Calculated properties

| Compound | Symmetry | System | Theory | Remark | Work function [eV] |
|---|---|---|---|---|---|
| TaNb2C3(100) slab | #129 | 9.4-Å-thick slab | hybrid DFT (HSE06) | - | 3.83 |
| Mg3VRh4(110) slab | #123 | 10.8-Å-thick slab | SCAN+rVV10 | - | 4.44 |
| LiNi2Si(110) slab | #225 | 9.7-Å-thick slab | DFT-PBEsol | - | 4.11 |
| HfNiSi3 | Cmmm | (100) surface, 7.7 Å film | DFT-PBEsol | - | 4.62 |
| Y3PdCu2 | P4/mmm | (110) surface, 7.3 Å film | rVV10 | - | 3.50 |
| MgHfIr2(110) slab | #225 | 6.7-Å-thick slab | DFT (r2SCAN) | - | 4.47 |
| TiCuAl(11-20) slab | #187 | 4.2-Å-thick slab | DFT (r2SCAN) | - | 4.45 |
| Ta3Nb4 | I4/mmm | (110) surface, 4.6 Å film | r2SCAN+SOC | - | 4.51 |
| V2Pd5(001) slab | #15 | 10.4-Å-thick slab | DFT-PBEsol | - | 4.45 |
| TaNb2Mo5(100) slab | #139 | 9.0-Å-thick slab | hybrid DFT (HSE06) | - | 4.50 |
| Ag2Cu3(100) slab | #123 | 9.8-Å-thick slab | DFT (r2SCAN) | - | 4.14 |
| PdSe | R3m | (11-20) surface, 21.2 Å film | DFT (LDA) | - | 5.43 |
| Mg6MnGa2 | - | (10-10) surface slab, thickness t ≈ 14 Å (ordered-cell indices), In substitution at the outermost Ga sites | DFT-PBEsol | - | 3.92 |
| Ta4NbMo5(110) slab | #123 | 9.0-Å-thick slab | optB88-vdW | - | 4.90 |
| Au3Sn2Sb2(110) slab | #12 | 4.0-Å-thick slab | DFT (r2SCAN) | - | 4.33 |
| Ba2NiCu | R3m | (11-20) surface, 4.3 Å film | hybrid DFT (HSE06) | - | 2.46 |
| ScRuNiSi2 | I-4m2 | (100) surface, 11.5 Å film | hybrid DFT (HSE06) | - | 4.49 |
| Nb6CN2(10-10) slab | #162 | 9.2-Å-thick slab | DFT-PBEsol | - | 3.63 |
| PdAgF4 | - | (100) surface slab, ~11 Å slab cut parallel to the {110} planes of the tetragonal parent structure | OFR2 | - | 6.20 |
| Co2AgSn4(10-11) slab | #166 | 3.6-Å-thick slab | hybrid DFT (HSE06) | - | 4.17 |
| Co2Pd2Ni5 | C2/m | (100) surface, 15.4 Å film | hybrid DFT (HSE06) | - | 4.13 |
| Sr2LaAg6 | - | (10-10) surface slab, approximately 14 Å in thickness, {11-20}-oriented in the parent hexagonal frame, copper in place of the outermost silver | DFT (r2SCAN) | - | 3.02 |
| Ag3Cu4(11-20) slab | #166 | 5.5-Å-thick slab | WC | doubtful: the k-mesh, or the interpolation on it, may be too coarse | 4.22 |
| Ir2Ni | - | (001) surface slab, approximately 12 Å thick, {110} in cubic notation | DFT (r2SCAN) | - | 4.63 |